Calculated properties

HSE06-D3(BJ)//r2SCAN+rVV10 predicts that isopropanol adsorbed on amorphous Al2O3 with 7.2×10¹⁴ OH/cm² (1.11 nm² supercell) (remark: not checked against measurements; one patch of a glass that a learned potential made; the slab has a lower form) has an E_ads of the molecule (negative = bound) of -1.19 eV.
RPBE//r2SCAN+rVV10 gives (1-ethyl-1,4-cyclohexadiene)(ethylbenzene)ruthenium adsorbed on clean (110) surface of tungsten (1.13 nm² supercell) (remark: not checked against measurements; crowded by its periodic images; the adsorbed molecule has a nearly broken bond) an E_ads of the molecule (negative = bound) of -1.22 eV.
optB88-vdW//r2SCAN+rVV10 predicts that tricarbonyl(trimethylenemethane)ruthenium adsorbed on a full inhibitor layer of butanoic acid (bound by nPrCOOH + OH* → C4H7O2* + H2O; 3.4 per nm²), less one molecule per cell, on amorphous SiO2 with 4.1 OH per nm² (1.45 nm² cell) (remark: not checked against measurements; one patch of a glass that a learned potential made; the slab has a lower form) has an E_ads of the molecule (negative = bound) of -0.80 eV.
r2SCAN+rVV10 gives tricarbonyl(trimethylenemethane)ruthenium adsorbed on a full inhibitor layer of benzotriazole (bound by benzotriazole → C6H4N3* + ½ H2; 5.0 per nm²), less one molecule per cell, on TiN (100), bare (1.78 nm² supercell) (remark: not checked against measurements) an E_ads of the molecule (negative = bound) of -0.44 eV.
RPBE//r2SCAN+rVV10 predicts that H2 adsorbed on a full inhibitor layer of benzenethiol (bound by PhSH → C6H5* + S* + ½ H2; 2.0 per nm²) on bare Mo(110) (1.54 nm² cell) (remark: r2SCAN+rVV10 missed its lab check on layers' densities and losses) has an E_ads of the molecule (negative = bound) of 0.05 eV.
rev-vdW-DF2//r2SCAN+rVV10 predicts that MoO2Br2 adsorbed on amorphous HfO2 with 6.7×10¹⁴ OH/cm² (1.19 nm² supercell) (remark: not checked against measurements; one patch of a glass that a learned potential made) has an E_ads of the molecule (negative = bound) of -1.56 eV.
r2SCAN+rVV10 predicts that bis(cyclopentadienyl)ruthenium adsorbed on a full inhibitor layer of acetylacetone (enol) (bound by Hacac → C5H7O2* + ½ H2; 2.7 per nm²) on clean (111) surface of copper (1.48 nm² supercell) (remark: not checked against measurements; the inhibitors move aside, over an unknown barrier) has an E_ads of the molecule (negative = bound) of -0.59 eV.
rev-vdW-DF2//r2SCAN+rVV10 predicts that MoO2Cl2 adsorbed on a full inhibitor layer of CF3C2H4SH (bound by CF3C2H4SH + NH2* → C3H4SF3* + NH3; 3.4 per nm²) on a-Si3N4 slab terminated by NH2 (4.3 nm⁻²) and NH (4.3 nm⁻²) (1.16 nm² supercell) (remark: not checked against measurements; one patch of a glass that a learned potential made; the slab has a lower form) has an E_ads of the molecule (negative = bound) of -0.41 eV.
rev-vdW-DF2//r2SCAN+rVV10 gives H2 adsorbed on a full inhibitor layer of acetylacetone (enol) (bound by Hacac + OH* → C5H7O2* + H2O; 2.0 per nm²) on amorphous TiO2 with 4.1×10¹⁴ OH/cm² (1.46 nm² supercell) (remark: r2SCAN+rVV10 missed its lab check on layers' densities and losses; one patch of a glass that a learned potential made) an E_ads of the molecule (negative = bound) of -0.12 eV.
rev-vdW-DF2//r2SCAN+rVV10 predicts that dicarbonyl(cyclopentadienyl)(ethyl)ruthenium adsorbed on a full inhibitor layer of aniline (bound by aniline → C6H6N* + ½ H2; 1.9 per nm²) on clean (0001) surface of ruthenium (1.57 nm² supercell) (remark: not checked against measurements) has an E_ads of the molecule (negative = bound) of -1.49 eV.
HSE06-D3(BJ)//r2SCAN+rVV10 predicts that tricarbonyl(trimethylenemethane)ruthenium adsorbed on a full inhibitor layer of (dimethylamino)trimethylsilane (bound by SiMe3(NMe2) + H* → SiC3H9* + C2H7N; 2.8 per nm²) on Cu2O(100) slab with 5.6 bridge-bonded OH per nm² (native Cu oxide model) (1.43 nm² supercell) (remark: not checked against measurements) has an E_ads of the molecule (negative = bound) of -0.38 eV.